Q: What does r²SCAN give for Ca₃Au₂Si₂ (space group Imm2)?
A: The net magnetic moment is 0.00 μB/atom.

Q: What does r²SCAN give for ordered Cd₀.₆Zn₀.₄Cl₂ (space group R-3m)?
A: The density is 3.01 g/cm³, the energy above competing phases is 95 meV/atom and the cohesive energy is 2.56 eV/atom.

Task: estimate the r²SCAN result for the CaCuSi(0001) surface (space group P6₃/mmc).
Answer: work function 1.85 eV

Q: What does r²SCAN+rVV10 give for cubic perovskite potassium zinc trifluoride?
A: The formation energy is -2.88 eV/atom.